monoclinic C6H14Mo2N2O8S4Zn (P21)
functional: r²SCAN+rVV10
me*[100]: 25 mₑ

tetragonal GaCd2LiO4 (I-4)
functional: DFT (r2SCAN)
mn* parallel to the (001) plane: 0.28 mₑ
electron mass parallel to the c-axis: 0.29 mₑ